PET-MAD-S 1.6 (machine-learned potential) gives BeZnSe₂ (P3m1, no. 156) (-4.5% strain applied along the [0001] axis) an average κL at 300 K of 22.69 W/mK, a basal-plane (⊥ c) lattice thermal conductivity at T = 300 K of 24.96 W/mK, a c-axis component of the lattice thermal conductivity tensor at 300 K of 18.15 W/mK and a directionally averaged lattice thermal conductivity at 300 K without isotope scattering of 24.83 W/mK.
Experiment gives MgO (Fm-3m) a thermal conductivity of 36 W/(m K) (filler material) and a thermal conductivity of 40 W/(m K) (ceramic, 298 K, approximate typical value, dense, fine-grained). Experiment gives MgO (cubic, Fm-3m) a thermal conductivity of 37.7 W/(m K) (311 K). r2SCAN meta-GGA predicts that wurtzite magnesia (P6₃mc, no. 186) has an average κL at 300 K of 111.5 W/mK, a basal-plane (⊥ c) lattice thermal conductivity at T = 300 K of 103.0 W/mK, a c-axis component of the lattice thermal conductivity tensor at 300 K of 128.3 W/mK and a directionally averaged lattice thermal conductivity at 300 K without isotope scattering of 124.1 W/mK.
r2SCAN meta-GGA predicts that ordered LiMgAs₀.₅P₀.₅ (P4̄m2, no. 115) (2/2 superlattice) has an average κL at 300 K of 7.251 W/mK, a basal-plane (⊥ c) lattice thermal conductivity at T = 300 K of 8.088 W/mK, a c-axis component of the lattice thermal conductivity tensor at 300 K of 5.577 W/mK and a directionally averaged lattice thermal conductivity at 300 K without isotope scattering of 7.389 W/mK.
PET-MAD-S 1.6 (machine-learned potential) predicts that BeCdO₂ (I4̄2d, no. 122) (P = 1.5 GPa) has an average κL at 300 K of 8.319 W/mK, a basal-plane (⊥ c) lattice thermal conductivity at T = 300 K of 9.100 W/mK, a c-axis component of the lattice thermal conductivity tensor at 300 K of 6.757 W/mK and a directionally averaged lattice thermal conductivity at 300 K without isotope scattering of 8.492 W/mK.